When the reaction SiH2I2(g) + SiHCl3(g) → SiHI2SiCl3(g) + H2(g) is calculated with ωB97X-D3(BJ), the Si-H distance (reacting bond in the first reactant) is 1.48 Å, the Si-H Mayer bond order (reacting bond in the first reactant) is 0.94, the Hirshfeld charge on the Si in the first reactant is 0.24 e, the H-Si distance (reacting bond in the second reactant) is 1.47 Å and the H-Si Mayer bond order (reacting bond in the second reactant) is 0.94.
We ran r²SCAN on a Ga atom (neighbours O at 1.84, 1.89, 1.91, 1.94 and 2.12 Å; nearest metal Ga at 2.84 Å; 1.95 Å from the defect) at an O vacancy (charge +2; the missing O was bonded to 3 Ga; nearest metals Ga at 1.9 Å, Ga at 1.9 Å, Ga at 2.0 Å, Ga at 3.1 Å and Ga at 3.2 Å) in amorphous Ga2O3 (remark: not checked against measurements; a learned potential made the glass; without the cell's charged background, about 0.2 eV higher per unit of positive charge; with the core hole its sign may differ) and found that its initial-state Ga 1s binding-energy shift (relative to its element's mean in the defect-free film) is 0.35 eV and its initial-state Ga 1s binding-energy shift (relative to the same atom without the defect) is 0.51 eV.
When H2 adsorbed on Rh(211) precovered with 5.6 Cl per nm² (1.07 nm² cell) is calculated with rev-vdW-DF2 (remark: this method missed its lab check on clean surfaces), the adsorption energy (negative if bound) is -0.28 eV.
When a Ga–Li defect pair (Ga_Si–Li_i) in diamond cubic Si (charge 0, C3v symmetry, atom: the defect's Li, with 1 Ga and 9 Si as neighbours) is calculated with PBEsol at r²SCAN's lattice, the single-atom (Einstein) wavenumber (stiffest axis, with all other atoms held, 64-site cell, one k-point) is 412 cm-1.
We ran transition-state theory on r²SCAN+rVV10 on the etch step *TiI + *I → TiI2(g) (the Ti is an adatom, and takes I from the terrace) on Ti(0001) + 3.4 I nm⁻² (terrace) (surface unit cell of 1.19 nm²) (remark: not checked against measurements; r2SCAN+rVV10's magnetism here may be an artefact; the products lie above the transition state; the saddle may be that of another motion) and found that its log10 of the rate constant of crossing the barrier in s⁻¹ (25 °C) is 10.9, its log10 of the rate constant of crossing the barrier in s⁻¹ (250 °C) is 11.3 and its log10 of the rate constant of crossing the barrier in s⁻¹ (600 °C) is 11.5.
When wurtzite AlN with 4.17% Ca and 4.17% Ge on the cation sublattice (fully relaxed, one Al44Ca2Ge2N48 SQS, lowest unconstrained polarization switching pathway found for 48 f.u.) is calculated with PBEsol (remark: not checked against measurements), the switching barrier is 85.2 meV per formula unit.
When Sn on Zn's site in zinc-blende ZnSe (F-43m) (net spin 1 μB at charge +1 and 0 μB at charge 0) is calculated with HSE06, the mass-weighted displacement ΔQ between the charge states (+1/0) is 3.04 amu^½ Å and the largest displacement of an atom between the charge states (+1/0) is 0.15 Å.
When the gas-phase dissociative ionization e⁻ + SnMe3(NiPr2) → SnMe2(NiPr2)⁺ + CH3 + 2 e⁻ is calculated with r²SCAN-D4//ωB97X-D3(BJ) (remark: not checked against measurements), the thermochemical threshold energy at 0 K is 8.35 eV.
When AlAs (F-43m) with Ge replacing 3.12% of the As atoms (6.8×10²⁰ cm⁻³) (without spin-orbit coupling, periodic arrangement of neutral dopant atoms, undoped bulk r2SCAN cell dimensions) is calculated with r²SCAN (remark: the same calculation in HSE06 missed its lab check), the calculated change in the band gap on doping (between the host-like band edges) is -0.144 eV.
When a Sc–W defect pair (Sc_Hf–W_Hf) in HfZrO4 (Pc) (chemically ordered alloy, most stable configuration at every charge state) is calculated with HSE06 (remark: the supercell may bias an open shell's anisotropy; not checked against measurements), the change in formation energy at a hydrostatic volume change of -1.5% (charge -1, Fermi level at the valence band top) is -39 meV, the change in formation energy at a hydrostatic volume change of +1.5% (charge -1, Fermi level at the valence band top) is 40 meV, the change in formation energy at -2% biaxial strain in the (001) plane (charge -1, Fermi level at the valence band top) is -120 meV, the change in formation energy at +2% biaxial strain in the (001) plane (charge -1, Fermi level at the valence band top) is 83 meV, the change in formation energy at -1% strain under uniaxial stress along [100] (charge -1, Fermi level at the valence band top) is -48 meV and the change in formation energy at +1% strain under uniaxial stress along [100] (charge -1, Fermi level at the valence band top) is 41 meV.
We ran ωB97M-V//r²SCAN+rVV10 on the reaction Al* + 3 F* + 3 Hhfac(g) → Al vacancy + Al(hfac)3(g) + 3 HF(g) at a top Al atom (originally bonded to 6 F) on alpha-AlF3 (01-12), 6-fold coordinated site (surface unit cell of 1.92 nm²) (remark: r2SCAN+rVV10 missed its lab check on which materials etch) and found that its overall reaction energy per atom removed is 3.93 eV.
When a Hf–N defect pair (Hf_Zr–N_O) in m-ZrO2 (charge 0, spin 1/2, on the O site with 3 Zr at a mean 2.09 Å, about C1 symmetry, nucleus: Zr with 6 O at 2.04 to 2.27 Å and 1 N at 2.20 Å, 2.2 Å from the atom with the most spin) is calculated with HSE06 (remark: this charge is never the stable one), the quadrupole coupling eQVzz/h of ⁹¹Zr is -28.5 MHz, the field-gradient asymmetry η is 0.67, the net spin on the atom (in its Voronoi cell) is -0.007 electrons, the net s spin on the atom (in its PAW sphere) is -0.003 electrons, the net d spin on the atom (in its PAW sphere) is -0.008 electrons and the net f spin on the atom (in its PAW sphere) is 0.001 electrons.
We ran r²SCAN+rVV10 on the band of the Ge-H stretch of GeH bonded to three Ge (2 modes per cell) beside the reacting site before the step Si2H6(g) → Si2H5* + H* (at two bonded surface atoms (bare Ge and bare Ge)) on otherwise H-covered Ge(110) (1.4 nm² cell) and found that its harmonic wavenumber (intensity-weighted mean) is 2032 cm-1, its anharmonic wavenumber (Morse estimate) is 1951 cm-1 and its harmonic wavenumber with D in place of H is 1447 cm-1.
We ran LAK ΔSCF on r²SCAN geometries on an O atom (of a hydroxyl; neighbours Zn at 2.03 Å (which has 4 O), Zn at 2.12 Å (5 O), In at 2.37 Å (5 O); H at 0.968 Å; 0.97 Å from the defect) at interstitial H (charge -1; as a hydroxyl; nearest metals Zn at 2.5 Å, Zn at 2.6 Å, In at 2.8 Å, Ga at 2.9 Å and Zn at 3.1 Å) in low-density a-InGaZnO4 (ρ = 5.24 g/cm³) (remark: a learned potential made the glass; the structure isn't a minimum in HSE06; metals trap two of the electrons, and in HSE06 such forms are almost never as stable as charge +1; without the cell's charged background, about 0.2 eV higher per unit of positive charge) and found that its core-level O 1s binding-energy shift (relative to its element's mean in the defect-free film) is 1.71 eV.
We ran PBE0-D3(BJ)//ωB97X-D3(BJ) on the reaction of RuOF3I with HI to form RuOF2I2 and HF in the gas phase (remark: the same calculation in ωB97M-V missed its lab check on activation energies) and found that its activation enthalpy at 298 K (from separated reactants, singlet path) is 24.7 kJ/mol.
We ran LAK on r²SCAN geometries on an In atom (with a share of the trapped electrons; neighbours O at 2.23, 2.25, 2.28 and 2.30 Å; nearest metal Zn at 3.10 Å; 1.66 Å from the defect) at an O vacancy with one H 3.3 Å away (charge -1; as H on metal; the missing O was bonded to 3 In and 1 Zn; the metals nearest to the vacant site are In at 1.7 Å, In at 2.1 Å, In at 2.5 Å, In at 2.7 Å and Zn at 3.7 Å) in amorphous In-Ga-Zn oxide (In:Ga:Zn = 3:1:2) (remark: such values missed their lab check, which had only other elements; a learned potential made the glass; it may ionize in a larger cell; metals trap two of the electrons, and in HSE06 such forms are almost never as stable as charge +1; the sign means little, as η is near 1) and found that its quadrupole coupling C_Q of ¹¹⁵In is 87 MHz and its field-gradient asymmetry η is 0.96.
When aqueous SiH(OH)-SiH2 in the ring SiH(OH)(SiH2)5 (reactant state, dash marks the bond to be attacked) is calculated with ωB97M-V/SMD//B3LYP-D4, the Si-Si Wiberg bond order (bond to the leaving group) is 0.97, the intrinsic atomic orbital charge on the central Si is 0.71 e, the intrinsic atomic orbital charge on the leaving Si is 0.19 e, the HOMO energy is -9.271 eV and the LUMO energy (may be a diffuse state) is 0.668 eV.
We ran r²SCAN on r²SCAN+rVV10 geometries on an O atom (in C9H21O3Ti; bonded to C and Ti; accepting an H bond from N; one of 3 alike) of the adsorbed product of the step N-H* + Ti(OiPr)4 → N-Ti(OiPr)3* + iPrOH on NH-terminated TiN(111) (1 ML of NH on the sites of the next N layer) (adsorption density 1.08 nm⁻²) (remark: an idealized termination; the product may have lower forms; the hole is probably overscreened in this small cell) and found that its Bader charge of O (with the core hole, counting its charge) is -0.72 e and its adsorbate's gain of Bader electrons with the core hole (which overstates the charge transfer) is 0.57.
When the elementary step Si2Cl6* → SiCl2SiCl3* + Cl* on the Si termination of tetragonal MoSi2(112) at 4.8 nm⁻² Br precoverage (1.24 nm² surface supercell) is calculated with RPBE//rev-vdW-DF2 (remark: the surface itself rearranges; the layer rearranges into a higher form than its reference, and a lower one may exist; the saddle is mainly another motion than the bond's breaking; the clean surface's value is doubtful), the energy of the transition state less that on the clean surface, both relative to the gas is 2.37 eV.
When Hf–N bond cleavage in HfF3-NH2 (a cluster model of an oxidized hafnium nitride surface) by HF in aqueous solution (3 additional explicit water molecules, 1 M etchant, pathway in which the metal first binds the incoming group) is calculated with LC-ωPBE-D3(BJ)/SMD//B3LYP-D4 (remark: this method missed its lab check; the metal has fewer neighbors than in many solids, so may react far more easily than its film; the metal may hold too few waters; ωB97M-V's barriers on metals are below measured ones), the Gibbs energy barrier at 25 °C (largest rise from the reactants or any minimum reached first) is 52.4 kJ/mol and the log10 of the Eyring rate per bond in s⁻¹ (25 °C, 1 mol/L of etchant) is 3.6.
When a Ca–P defect pair (Ca_Ga–P_N) in α-GaN (spin magnetic moments of 1 and 0 μB in charge states +2 and +1, respectively, metastable in charge state +1) is calculated with HSE06 (remark: it has rearranged away from the named sites; one charge is never the lowest (negative U); such energies were too low in their lab check), the vertical emission energy if radiative (electron capture at charge +2) is 1.71 eV, the vertical photoionization energy (electron release from charge +1) is 3.16 eV, the vertical emission energy if radiative (hole capture at charge +1) is 0.06 eV and the vertical photoionization energy (hole release from charge +2) is 1.51 eV.
We ran HSE06 on a F–Ge defect pair (F_O–Ge_Si) in low quartz (SiO2) (ground-state configuration in each charge state) (remark: not checked against measurements) and found that its change in formation energy at a hydrostatic volume change of -1.5% (charge -1, Fermi level at the valence band top) is 16 meV, its change in formation energy at a hydrostatic volume change of +1.5% (charge -1, Fermi level at the valence band top) is -14 meV, its change in formation energy at -2% biaxial strain in the (001) plane (charge -1, Fermi level at the valence band top) is 51 meV, its change in formation energy at +2% biaxial strain in the (001) plane (charge -1, Fermi level at the valence band top) is -42 meV, its change in formation energy at -1% strain under uniaxial stress along [100] in the most favourable orientation (charge -1, Fermi level at the valence band top) is -4 meV and its change in formation energy at +1% strain under uniaxial stress along [100] in the most favourable orientation (charge -1, Fermi level at the valence band top) is -35 meV.
When an ordered monolayer of the phosphonic acid C11H23O3P (R-PO(OH)2 → RPO3H* + ½ H2, R = undec-10-enyl) on adsorbate-free Ir(111) surface is calculated with BEEF-vdW on rev-vdW-DF2 geometries (remark: this kind of calculation missed its lab check), the packing density with the lowest energy per molecule (out of 3.93, 4.49 and 5.24) is 3.93 molecules/nm².
We ran rev-vdW-DF2 on N adatoms on the ferromagnetic Ni(111) face (2.1 nitrogen atoms per square nanometre, energetically most favourable site) (remark: this method missed its lab check on pure metals) and found that its adsorption energy (N taken from gaseous NH3 minus 3/2 H2, negative if exothermic) is 0.57 eV.